Within rev-vdW-DF2, the reaction CH3NCH2* → CH3NCH* + H* on Al-terminated NiAl(100) is found to have a r(C···H) of the scissile bond in the transition structure of 1.56 Å, an abs(ν_imag) at the TS, rigid slab of 726 cm^-1, a total net Bader charge of the adsorbed species in the TS geometry of -1.57 e and a ΔZPE‡ (forward) of -0.16 eV.
the reaction Rh(EtCp)(cod)* + O* → Rh(cyclo[CH2CH2CHCHCH2CHCHCH])(EtCp)* + OH* on Rh(111) precovered with 7.6 O per nm² (1.57 nm² cell, cod: 1,5-cyclooctadiene) was studied in rev-vdW-DF2 (remark: the layer has a lower arrangement that the search missed; the layer rearranges into a higher form than its reference, and a lower one may exist; the search may have missed a lower arrangement of the layer), where its r(C···H) of the scissile bond in the transition structure equals 1.36 Å, its H–O distance in the transition state, forming bond equals 1.23 Å, its abs(ν_imag) at the TS, rigid slab equals 1295 cm^-1, its total net Bader charge of the adsorbed species in the TS geometry equals 0.11 e and its ΔZPE‡ (forward) equals -0.16 eV.